Computed values

1. Pd4In3Al (space group R3), neutral Pd-on-Al antisite, 32-atom cell: HISS average DOS within approximately ±0.4 eV of the Fermi level 0.308 states/eV per atom
2. AgP2VS6 (space group P2/c, #13), atomically thin sheet, 1L nanosheet: rVV10 (remark: not the ground state) ionization energy 5.73 eV